Q: What does r2SCAN molecular dynamics give for a recoiling Si atom in Si [Fd-3m] (bonded to 4 Si, 144-atom cell at 0 K, kicked along [-0.46 -1 -0.53], 60° from pointing at a bonded neighbour, on a line that passes 0.8 Å from the Si atom 4.4 Å ahead) (remark: not checked against measurements; may be too low, as the damage wasn't relaxed; from the kinematics of one head-on collision with a free atom)?
A: The minimum xenon ion kinetic energy to reach the recoil threshold for any stable defect is 21.5 eV and the minimum incident electron energy to transfer the threshold displacement energy (any surviving defect) is 141 keV.

Q: What does r2SCAN molecular dynamics give for the O knock-on in SiO2 (α-quartz phase, primary knock-on atom with 2 bonds to Si, 180 atoms, T = 0 K, initial velocity along [-0.37 -0.63 1 -0.83] at 23° to one of its bond vectors, aimed 0.6 Å off the Si atom 1.5 Å ahead) (remark: this method missed its lab check in oxides; the damage lies in a narrow window, as a stronger kick left none; from the kinematics of one head-on collision with a free atom)?
A: The minimum xenon ion kinetic energy to reach the recoil threshold for any stable defect is 88.3 eV and the minimum incident electron energy to transfer the threshold displacement energy (any surviving defect) is 207 keV.

Q: What does r2SCAN molecular dynamics give for the O knock-on in MgO [Fm-3m] (struck atom coordinated to 6 Mg, 184 atoms per cell, 0 K, momentum transfer along [-0.24 -0.73 1], 37° off the direction to a bonded atom, O lying 2.9 Å downrange at a lateral offset of 0.7 Å) (remark: this method missed its lab check in oxides; from the kinematics of one head-on collision with a free atom)?
A: The minimum xenon ion kinetic energy to reach the recoil threshold for any stable defect is 61.2 eV and the minimum incident electron energy to transfer the threshold displacement energy (any surviving defect) is 151 keV.

Q: What does r2SCAN molecular dynamics give for a recoiling As atom in GaAs [F-43m] (bonded to 4 Ga, 144-atom cell at 0 K, kicked along [0.75 0.4 1], 54° from pointing at a bonded neighbour, on a line that passes 1.3 Å from the As atom 3.8 Å ahead) (remark: not checked against measurements; from the kinematics of one head-on collision with a free atom)?
A: The minimum xenon ion kinetic energy to reach the recoil threshold for any stable defect is 14.8 eV and the minimum incident electron energy to transfer the threshold displacement energy (any surviving defect) is 349 keV.

Q: What does r2SCAN molecular dynamics give for a recoiling Al atom in Al2O3 (corundum structure, bonded to 6 O, 190-atom cell at 0 K, kicked along [0.57 0.43 -1 -0.31], 3° from pointing at a bonded neighbour, on a line that passes 0.1 Å from the O atom 1.9 Å ahead) (remark: this method missed its lab check in oxides; from the kinematics of one head-on collision with a free atom)?
A: The minimum xenon ion kinetic energy to reach the recoil threshold for any stable defect is 66.1 eV and the minimum incident electron energy to transfer the threshold displacement energy (any surviving defect) is 344 keV.

Q: What does r2SCAN molecular dynamics give for the C knock-on in SiC [P63mc] (primary knock-on atom with 4 bonds to Si on one of the crystallographically distinct 4H sites, supercell of 192 atoms at 0 K, launched in the [-0.03 -0.97 1 0.8] direction, 57° from head-on to a bonded atom, along a line missing the silicon atom 4.1 Å ahead by 1.6 Å) (remark: not checked against measurements; from the kinematics of one head-on collision with a free atom)?
A: The minimum xenon ion kinetic energy to reach the recoil threshold for any stable defect is 70.3 eV and the minimum incident electron energy to transfer the threshold displacement energy (any surviving defect) is 107 keV.